{"formula": "Rh2FeMo", "sg": "I4/mmm, No. 139", "xc": "r2SCAN meta-GGA", "shear modulus [GPa]": 119, "Young's modulus [GPa]": 307, "Poisson ratio": 0.29, "density [g/cm³]": 10.8, "hydrostatic bulk modulus [GPa]": 248, "universal anisotropy index": 0.96}
{"formula": "Rh3Fe", "sg": "I4/mmm, No. 139", "xc": "r2SCAN meta-GGA", "shear modulus [GPa]": 119, "Young's modulus [GPa]": 307, "Poisson ratio": 0.29, "density [g/cm³]": 11.2, "hydrostatic bulk modulus [GPa]": 242, "universal anisotropy index": 0.82}
{"formula": "Ga2InSc6", "sg": "Immm, No. 71", "xc": "r2SCAN meta-GGA", "shear modulus [GPa]": 48.2, "Young's modulus [GPa]": 118, "Poisson ratio": 0.23, "density [g/cm³]": 4.35, "hydrostatic bulk modulus [GPa]": 71.9, "universal anisotropy index": 0.20}
{"formula": "AlPdLiF6", "sg": "P-31c, No. 163", "xc": "r2SCAN meta-GGA", "shear modulus [GPa]": 43.0, "Young's modulus [GPa]": 111, "Poisson ratio": 0.30, "density [g/cm³]": 4.32, "hydrostatic bulk modulus [GPa]": 90.6, "universal anisotropy index": 1.1}
{"formula": "K2Bi(IO3)5", "sg": "Aem2", "xc": "r2SCAN meta-GGA", "shear modulus [GPa]": 17.8, "Young's modulus [GPa]": 45.0, "Poisson ratio": 0.27, "density [g/cm³]": 4.92, "hydrostatic bulk modulus [GPa]": 31.1, "universal anisotropy index": 0.74}
{"formula": "Al2Tl2Sb2O7", "sg": "P-3m1, No. 164", "xc": "r2SCAN meta-GGA", "shear modulus [GPa]": 21.8, "Young's modulus [GPa]": 57.3, "Poisson ratio": 0.31, "density [g/cm³]": 5.82, "hydrostatic bulk modulus [GPa]": 41.9, "universal anisotropy index": 3.5}
{"formula": "IrNi2Mn", "sg": "I-4m2, No. 119", "xc": "r2SCAN meta-GGA", "shear modulus [GPa]": 108, "Young's modulus [GPa]": 278, "Poisson ratio": 0.28, "density [g/cm³]": 12.5, "hydrostatic bulk modulus [GPa]": 214, "universal anisotropy index": 0.79}
{"formula": "Ni2YLa", "sg": "Amm2, No. 38", "xc": "r2SCAN meta-GGA", "shear modulus [GPa]": 19.3, "Young's modulus [GPa]": 52.8, "Poisson ratio": 0.37, "density [g/cm³]": 6.74, "hydrostatic bulk modulus [GPa]": 66.4, "universal anisotropy index": 0.94}
{"formula": "KCaF3 (potassium calcium trifluoride)", "sg": "Pm-3m, No. 221", "xc": "r2SCAN meta-GGA", "shear modulus [GPa]": 28.0, "Young's modulus [GPa]": 71.9, "Poisson ratio": 0.28, "density [g/cm³]": 2.62, "hydrostatic bulk modulus [GPa]": 54.8, "universal anisotropy index": 1.6, "observed": "KCaF3 (Pnma): density 2.67 g/cm³ (single crystal, laser host, lightly Yb-doped)"}
{"formula": "CuMn2Ge", "sg": "P4/mmm, No. 123", "xc": "r2SCAN meta-GGA", "shear modulus [GPa]": 62.5, "Young's modulus [GPa]": 155, "Poisson ratio": 0.24, "density [g/cm³]": 7.46, "hydrostatic bulk modulus [GPa]": 101, "universal anisotropy index": 0.45}
{"formula": "W2Nb3Ta2", "sg": "C2/m, No. 12", "xc": "r2SCAN meta-GGA", "shear modulus [GPa]": 55.9, "Young's modulus [GPa]": 154, "Poisson ratio": 0.38, "density [g/cm³]": 13.8, "hydrostatic bulk modulus [GPa]": 216, "universal anisotropy index": 0.29}
{"formula": "La3ZnIn", "sg": "Cmcm", "xc": "r2SCAN meta-GGA", "shear modulus [GPa]": 19.7, "Young's modulus [GPa]": 50.5, "Poisson ratio": 0.28, "density [g/cm³]": 6.40, "hydrostatic bulk modulus [GPa]": 38.4, "universal anisotropy index": 1.6}